Calculated properties

gaseous AlEtCl⁻, singlet, anion of: chloro(ethyl)aluminium
functional: ωB97X-D3(BJ)
zero-point energy: 1.750 eV

gaseous W(CO)3⁺, doublet, cation of: tricarbonyltungsten
functional: ωB97X-D3(BJ)
zero-point energy: 0.678 eV
lowest harmonic wavenumber: 84 cm-1
highest harmonic wavenumber: 2217 cm-1